{"compound": "Ba5Bi5O13", "space_group": "C2", "method": "r²SCAN", "theoretical density [g/cm3]": 7.65}
{"compound": "TiW(PO4)3", "space_group": "R3c", "method": "r2SCAN+U", "theoretical density [g/cm3]": 3.71}
{"compound": "CaAgO2", "space_group": "Cmmm", "method": "r²SCAN", "theoretical density [g/cm3]": 5.66}
{"compound": "(NH4)2VO(P2O7)", "space_group": "P4bm", "method": "r2SCAN+U+rVV10", "theoretical density [g/cm3]": 2.37}
{"compound": "Bi2OSF2", "space_group": "Pmc21", "method": "r2SCAN+rVV10", "theoretical density [g/cm3]": 8.18}
{"compound": "Ba8Bi4O17", "space_group": "I4mm", "method": "r²SCAN", "theoretical density [g/cm3]": 6.82}
{"compound": "LaPd2Bi", "space_group": "Pmmn", "method": "r²SCAN", "theoretical density [g/cm3]": 10.1}
{"compound": "Ge3AsTe4", "space_group": "Imm2", "method": "r2SCAN+rVV10", "theoretical density [g/cm3]": 6.40}
{"compound": "Tl2WO4", "space_group": "P-3m1", "method": "r²SCAN", "remark": "elastically unstable", "theoretical density [g/cm3]": 7.79, "observed": "Tl2WO4 (hexagonal): density 7.854 g/cm³"}
{"compound": "Ba2Pt4Ge3Bi", "space_group": "P-4m2", "method": "r²SCAN", "theoretical density [g/cm3]": 11.1}
{"compound": "La7AgMn8O24", "space_group": "Pm-3m", "method": "r2SCAN+U", "theoretical density [g/cm3]": 6.77}
{"compound": "TmAsS", "space_group": "Pnma", "method": "r²SCAN", "theoretical density [g/cm3]": 7.67}
{"compound": "Bi2GeO5", "space_group": "Pnma", "method": "r²SCAN", "theoretical density [g/cm3]": 7.89}
{"compound": "Ba2Sn3Ge", "space_group": "Pmm2", "method": "r²SCAN", "theoretical density [g/cm3]": 5.64}
{"compound": "Ti2RuIr", "space_group": "Fm-3m", "method": "r²SCAN", "theoretical density [g/cm3]": 11.1}
{"compound": "BaSn3S4", "space_group": "Cmcm", "method": "r2SCAN+rVV10", "theoretical density [g/cm3]": 4.60}